Simulation summary

* Mg2CdSe3 (space group Cc), electrons: HSE06 + spin-orbit coupling Seebeck coefficient at 300 K (doping 1e+18 per cm³) -282 μV/K, Seebeck coefficient at 300 K (doping 1e+19 per cm³) -112 μV/K, Seebeck coefficient at 300 K (doping 1e+20 per cm³) -29 μV/K
* C6H12CaO14P2 (space group P-1), holes: HSE06 + spin-orbit coupling (remark: The holes are so heavy that they may hop rather than move in bands, which the calculation assumes) Seebeck coefficient at 300 K (doping 1e+18 per cm³) 791 μV/K, Seebeck coefficient at 300 K (doping 1e+19 per cm³) 593 μV/K, Seebeck coefficient at 300 K (doping 1e+20 per cm³) 394 μV/K, Seebeck coefficient at 300 K (doping 1e+21 per cm³) 192 μV/K